DFT results

At the MACE-MPA-0 (machine-learned potential) level, La2TeSO2 in Aem2 shows a shear modulus (Hill average) of 30.52 GPa, a Young's modulus (Hill average) of 81.60 GPa, a highest zone-centre vibration of the computed cell of 440.9 cm⁻¹, an energy of mixing from LaSO and LaTeO in the Cmce structure of -4.789 meV/atom, a Poisson's ratio (Hill average) of 0.337 and a longitudinal speed of sound in a polycrystal of 4.530 km/s. According to DFT (r2SCAN), In substituting for Bi (site 1 of 2) in PtBiSb in R3 (12.5% In) has a lattice constant a of 9.361 Å, a lattice constant c of 11.51 Å, a mean distance from the doped site to its 4 nearest neighbours of 2.818 Å and a change in volume per atom of -0.484 %. At the DFT (r2SCAN) level, a (0 0 1)-oriented surface of FeSi-type RhSn (7.6 Å film) (remark: doubtful: it includes the strain energy of another functional's geometry) shows a surface energy of 1.04 J/m². According to DFT-PBEsol, a (1 1 0)-oriented surface of TiNbC2 in P4/mmm (4.4 Å film) has a work function of 3.56 eV.